First-principles data

Ba₂Pt₃Zn₅ [Ibam] / DFT (r2SCAN) / average atomic basin volume of barium from Bader analysis: 24.6 Å3 / average atomic basin volume of platinum from Bader analysis: 26.6 Å3 / average atomic basin volume of zinc from Bader analysis: 16.3 Å3
MgScS₂ [R3̄m] / DFT (r2SCAN) / average atomic basin volume of magnesium from Bader analysis: 5.5 Å3 / average atomic basin volume of scandium from Bader analysis: 11.0 Å3 / average atomic basin volume of sulfur from Bader analysis: 27.1 Å3
KY(SeO₄)₂ [C2/m] / DFT (r2SCAN) / average atomic basin volume of potassium from Bader analysis: 21.2 Å3 / average atomic basin volume of yttrium from Bader analysis: 12.7 Å3 / average atomic basin volume of selenium from Bader analysis: 8.5 Å3 / average atomic basin volume of oxygen from Bader analysis: 18.5 Å3
DySBr [Pmmn] / r2SCAN+rVV10 / average atomic basin volume of dysprosium from Bader analysis: 15.8 Å3 / average atomic basin volume of sulfur from Bader analysis: 31.3 Å3 / average atomic basin volume of bromine from Bader analysis: 39.1 Å3
Sc₆In₂BO [Fm3̄m] / DFT (r2SCAN) / average atomic basin volume of scandium from Bader analysis: 12.4 Å3 / average atomic basin volume of indium from Bader analysis: 40.2 Å3 / average atomic basin volume of boron from Bader analysis: 20.3 Å3 / average atomic basin volume of oxygen from Bader analysis: 13.0 Å3
RhPd6Pt5 [Immm] / DFT (r2SCAN) / average atomic basin volume of rhodium from Bader analysis: 14.2 Å3 / average atomic basin volume of palladium from Bader analysis: 14.0 Å3 / average atomic basin volume of platinum from Bader analysis: 16.4 Å3
CsSrNbO₄ [P2₁/m] / DFT (r2SCAN) / average atomic basin volume of cesium from Bader analysis: 38.5 Å3 / average atomic basin volume of strontium from Bader analysis: 18.3 Å3 / average atomic basin volume of niobium from Bader analysis: 11.7 Å3 / average atomic basin volume of oxygen from Bader analysis: 19.8 Å3
TcOCl₄ [P2₁/c] / r2SCAN+rVV10 / average atomic basin volume of technetium from Bader analysis: 11.7 Å3 / average atomic basin volume of oxygen from Bader analysis: 16.7 Å3 / average atomic basin volume of chlorine from Bader analysis: 27.9 Å3
GdBiO4 [C2/c] / DFT (r2SCAN) / average atomic basin volume of gadolinium from Bader analysis: 14.1 Å3 / average atomic basin volume of bismuth from Bader analysis: 13.2 Å3 / average atomic basin volume of oxygen from Bader analysis: 13.5 Å3
Hf₂Zr₄Ti [C2/m] / DFT (r2SCAN) / average atomic basin volume of hafnium from Bader analysis: 24.1 Å3 / average atomic basin volume of zirconium from Bader analysis: 22.3 Å3 / average atomic basin volume of titanium from Bader analysis: 18.5 Å3
Ta₆CrGa₂ [P6̄2m] / DFT (r2SCAN) / average atomic basin volume of tantalum from Bader analysis: 16.8 Å3 / average atomic basin volume of chromium from Bader analysis: 14.2 Å3 / average atomic basin volume of gallium from Bader analysis: 17.5 Å3
Sc6MgHf [P4/mmm] / DFT (r2SCAN) / average atomic basin volume of scandium from Bader analysis: 19.7 Å3 / average atomic basin volume of magnesium from Bader analysis: 28.9 Å3 / average atomic basin volume of hafnium from Bader analysis: 47.1 Å3